DFT results

compound	space group	case	method	remark	result
cubic Y2O3	Ia-3	Si on the Y site (Si_Y), on the Y site with 6 O neighbours at a mean 2.28 Å, net spin 1 μB at charge 0 and 0 μB at charge -1, in a metastable form at charge -1	hybrid DFT (HSE06)	one charge is never the lowest (negative U); a lower electronic state was found; such values missed their lab check	E_rel (q = 0, from the q = -1 geometry) 0.92 eV; SHR in charge state 0, from the geometry of charge state -1 26; effective mode energy in charge state 0, one-dimensional 0/-1 configuration coordinate 29 meV; E_rel (q = -1, from the q = 0 geometry) 0.71 eV; SHR in charge state -1, from the geometry of charge state 0 19; effective mode energy in charge state -1, one-dimensional 0/-1 configuration coordinate 27 meV
hydroxylated wurtzite ZnO(0001) surface with 5.6 OH per nm² in bridge sites	-	Si atom (bonded to 2 H and 2 I, and to O of the surface) of intact adsorbed SiH2I2, coverage 0.92 per nm²	HSE06 ΔSCF on r2SCAN+rVV10 geometries	its lab check passed, but had no case like this; the slab has an unscreened polarization field; the slab's own field lowers the top's lines by roughly 0.2 eV against the substrate's; at best metastable, as a reacted form is lower; a bond of the surface opens	Si 2p3/2 BE (vs. E_vac of the adsorbate-free surface, one-point calibration to experiment) 104.82 eV
hydroxyl-covered monoclinic HfO2(-111) with OH densities of 2.3 nm⁻² (terminal) and 2.3 nm⁻² (bridging)	-	S atom (bonded to 3 F, and to O of the surface) of intact adsorbed SF4, coverage 0.76 per nm²	r2SCAN on r2SCAN+rVV10 geometries	partly dissociated, with a bond stretched by over 18%; at best metastable, as a reacted form is lower; less sure, as electrons probably drifted into a level that the hole pulls down	final-state Bader charge of S, including the core-hole charge 2.07 e; gain in QTAIM electron population of the adsorbate due to the core hole (exaggerates the charge transfer) 0.48
(101) surface of α-cristobalite SiO2 with 4.9 Q³ silanols per nm²	-	reaction O-AlMe(OiPr)* + NH2 → O-Al(OiPr)(CH2)* + NH3 (hydrogen abstraction by a radical; following O-H* + AlMe2(OiPr) → O-AlMe(OiPr)* + CH4; the grafted Al is bonded to one O and one OH of the surface), 1.63 nm² cell	RPBE//r2SCAN+rVV10	not checked against measurements; a higher saddle may lie on the way; a lower path may exist; depends by tenths of an eV on whether the radical is hydrogen-bonded; depends on whether the radical takes a hydrogen bond	activation energy Ea measured from the adsorbed state 0.59 eV
amorphous Ga-Zn oxide (Ga:Zn = 2:1)	-	Ga atom (bonded to 4 O; 2.56 Å from the defect) at interstitial H (charge +1; as a hydroxyl; nearest metals Ga at 2.4 Å, Ga at 2.6 Å, Zn at 2.6 Å, Ga at 2.6 Å and Zn at 3.2 Å)	LAK on r2SCAN geometries	such values missed their lab check; a learned potential made the glass	C_Q (e²qQ/h) of ⁷¹Ga -15.1 MHz
zircon-type HfSiO4	-	N on the O site (N_O), net spin 0 μB at charge +5 and 1 μB at charge +4, in a metastable form at charge +4	DD-r2SCAN	it has rearranged away from the named sites; the same atoms are lower as another defect; an unsure charge correction	generalized coordinate change ΔQ, charge states +5/+4 10.17 amu^½ Å; max. atomic displacement, +5/+4 1.31 angstrom
otherwise H-saturated Si(110) surface	-	band of the bend of SiH bonded to three Si (2 modes per cell) beside the reacting site before the step H2O(g) → OH* + H* (at two bonded surface atoms (bare Si and bare Si)), 1.3 nm² cell	DFT (PBEsol)	not checked against measurements; rough, from few k-points	IR intensity per cell summed over both in-plane directions 560 km/mol
reaction TiCpCl3* → TiCpCl2* + Cl* on Al-terminated γ-TiAl(110) precovered with 3.7 CH3CH(CH2)CH3 per nm²	-	1.37 nm² cell	rev-vdW-DF2	this method missed its lab check on clean surfaces' barriers; the barrier may be too high, as the path starts above the reactants' lowest state; the surface itself rearranges; the layer rearranges into a higher form than its reference, and a lower one may exist; may include a further rebuilding of the surface	ETS − E(gas-phase reactant) 0.26 eV
cubic BN	F-43m	Pt on the B site (Pt_B), in the growth that favours it most, with chemical potentials relative to the elements of 0 eV for Pt and -1.6 eV for B	r2SCAN with HSE06 band edges	not converged with the cell's size; not checked against measurements	formation energy (charge +1, Fermi level at VBM) 9.75 eV; formation energy (charge 0, Fermi level at VBM) 11.72 eV; formation energy (charge -1, Fermi level at VBM) 15.53 eV; formation energy (charge -2, Fermi level at VBM) 20.45 eV; formation energy for EF in the middle of the band gap 11.72 eV
the reaction Mo((CH3)3CN)2Cl2* → Mo(CH3C(CH2)(CH3)N)((CH3)3CN)Cl2* + H* on Mo(110) precovered with 11.4 Si per nm²	-	1.75 nm² cell	optB88-vdW//rev-vdW-DF2	the same calculation in rev-vdW-DF2 missed its lab check on clean surfaces' barriers; the surface itself rearranges	ETS − E(gas-phase reactant) -0.68 eV
α-Al2O3	R-3c	interstitial Ta, net spin 2 μB at charge +1 and 1 μB at charge 0	HISS	this method missed its lab check	charge-state transition level (+1/0) referenced to the VBM 7.87 eV; charge-state transition level (+1/0) under the CBM 1.58 eV
SiH4 adsorbed on Si-terminated tetragonal MoSi2(112) precovered with 16.9 F per nm²	-	1.24 nm² cell	optB88-vdW//rev-vdW-DF2	the same calculation in rev-vdW-DF2 missed its lab check on clean surfaces; the surface itself rearranges; the layer has a lower arrangement that the search missed; may include a further rebuilding of the surface	adsorption energy, with more negative values meaning stronger binding -0.32 eV; change in E_ads with respect to the pristine surface (positive = less strongly bound) -0.05 eV
Al_Zr defect near the interface between amorphous ZrO2 and the amorphous Al2O3 beneath it	-	1.3 Å into the amorphous ZrO2 from interface 1, at a site bonded to 7 O	DFT (r2SCAN)	one site in one model; the glass itself may hold the carrier; involves a charge at which the stack's own anions bond to each other; not converged with the cell's size; the same calculation in HSE06 missed its lab check	defect level (+2/+1) above EV of a-ZrO2 0.28 eV; defect level (+1/-1) above EV of a-ZrO2 0.89 eV
Cu2O	Pn-3m	Cl on O's site next to interstitial H, charge 0, atom: O with 4 Cu at 1.82 to 1.96 Å, 2.0 Å from the defect	DFT (r2SCAN)	-	ground-state partial charge on oxygen from Bader analysis -1.09 e; change in O Bader charge relative to the perfect crystal 0.01 e
amorphous oxide with a metal composition of In:Ga:Zn = 3:1:1	-	Ga atom (bonded to 5 O; 3.22 Å from the defect) at an O vacancy with one H 2.7 Å away (charge -1; as H on metal; the missing O was bonded to 2 In and 1 Ga; the metals nearest to the vacant site are In at 1.5 Å, Ga at 1.7 Å, In at 2.9 Å, Zn at 3.2 Å and In at 3.3 Å)	LAK on r2SCAN geometries	such values missed their lab check; a learned potential made the glass; metals trap two of the electrons, and in HSE06 such forms are almost never as stable as charge +1; includes a lasting rearrangement of the glass	C_Q (e²qQ/h) of ⁷¹Ga -15.9 MHz
zinc-blende GaAs	F-43m	Pd on Ga's site, charge -1, spin 1, about C3v symmetry, nucleus: As with 4 Ga at 2.45 to 2.47 Å, 6.18 Å from the atom with the most spin, mean of 6 alike	r2SCAN on HSE06 geometries	the ground state is unsure; sensitive to the k-mesh; the isotropic part lacks core polarization; in a test radical the isotropic part was over 25% off the all-electron value	isotropic hyperfine coupling to arsenic-75 23.3 MHz; ⁷⁵As dipolar hyperfine coupling A_dip (A∥ = A_iso + 2A_dip) 6.37 MHz
2H-AlN	-	Y–vacancy complex (Y_Al–V_N), charge 0, spin 1/2, about Cs symmetry	PBEsol on HSE06 geometries	-	total spin population on the Al atoms 0.51 electrons; total spin population on the N atoms 0.25 electrons; total spin population on the Y atoms 0.24 electrons
single Nb atom on freestanding monolayer 1H-WS2 with one W and its six coordinating S atoms removed	-	-	RPBE on r2SCAN+rVV10 geometries	not checked against measurements; the empty opening is metastable; leaving the opening costs more	through-sheet diffusion barrier from where the atom lands 0.36 eV
H/1H-MoS2 (one H atom, pristine free-standing monolayer)	-	at the transition state for passing through	rev-vdW-DF2 on r2SCAN+rVV10 geometries	-	total spin magnetic moment 1 Bohr magnetons
NH2/NH-terminated β-Si3N4(0001) (6.0 NH2 nm⁻², 6.0 NH nm⁻²)	-	band of the rock of NH2 bonded to Si (5 modes per cell) at the reacting site before the step Mo(CO)6 → Mo(CO)5* + CO, 1.5 nm² cell	r2SCAN+rVV10	not checked against measurements	integrated IR absorption intensity per cell, polarised along the surface normal 11 km/mol
pristine Ru(10-10)	-	ordered monolayer of the phosphonic acid C12H27O3P (R-PO(OH)2 → RPO3H* + ½ H2, R = dodecyl), 3.49 molecules per nm², 2 per cell	rev-vdW-DF2	-	gauche defect count of the molecular tails 0 per cell; mean molecule–substrate bond count 2 per molecule; mean bond length between adsorbate O and surface Ru 2.09 angstrom
hexagonal GaN	-	As–Sc complex (As_N–Sc_Ga), charge +2, spin 1, about Cs symmetry	DD-PBE0 on HSE06 geometries	-	total spin population on the As atoms 0.78 electrons; total spin population on the Ga atoms 0.21 electrons; total spin population on the N atoms 1.02 electrons; total spin population on the Sc atoms 0.00 electrons
the reaction Ir(CH2CHCH2)(CO)3(g) + 1/4 N2H4(g) → Ir(s) + 3/2 C2H2(g) + 3 CO(g) + 3/2 H2(g) + 1/4 N2(g)	-	-	rev-vdW-DF2	this method missed its lab check, putting depositions too far uphill	ZPE-uncorrected reaction energy (electronic energies only) 5.25 eV; ΔG_rxn (200 °C, each gas at 1 bar) 1.35 eV; ΔG_rxn (300 °C, each gas at 1 bar) 0.66 eV; ΔG_rxn (400 °C, each gas at 1 bar) -0.03 eV
gas-phase dissociative electron attachment e⁻ + CrCp(CO)2(NO) → CrCp(CO)2 + NO⁻	-	-	B2GP-PLYP-D3(BJ)//ωB97X-D3(BJ)	not checked against measurements; the double hybrid and the other functionals disagree; spin-contaminated	thermodynamic threshold (T = 0 K) 4.51 eV